PBEsol gives the (110) surface of NaCl-type SnAs (8.1 Å film) (remark: doubtful) a mean density of states in a window of roughly ±0.2 eV centred on EF of 0.545 states/eV per atom.

HSE06 gives the (10-10) surface of Zr3O in R-3c (6.5 Å film) a mean density of states in a window of roughly ±0.2 eV centred on EF of 0.435 states/eV per atom.

HSE12s+SOC predicts that the (100) surface of TaRuRhGe in I-4m2 (6.0 Å film) has a mean density of states in a window of roughly ±0.2 eV centred on EF of 0.562 states/eV per atom.

r2SCAN gives the (100) surface of orthorhombic NbWMo₄ in Cmm2 (9.5 Å film) a mean density of states in a window of roughly ±0.2 eV centred on EF of 0.791 states/eV per atom.

r2SCAN gives the (112̄0) surface of hexagonal LaRu in P6₃/mmc (9.7 Å film) (remark: doubtful) a mean density of states in a window of roughly ±0.2 eV centred on EF of 0.614 states/eV per atom.

r2SCAN predicts that La6RhSn2 in P-62m has a mean density of states in a window of roughly ±0.2 eV centred on EF of 1.302 states/eV per atom.

r²SCAN+SOC predicts that the (11-20) surface of BaGeAs in P-6m2 (4.6 Å film) has a mean density of states in a window of roughly ±0.2 eV centred on EF of 0.396 states/eV per atom.

HSE06 predicts that the (100) surface of tetragonal BaIrNiSi₂ in I4̄m2 (4.0 Å film) (remark: doubtful) has a mean density of states in a window of roughly ±0.2 eV centred on EF of 0.465 states/eV per atom.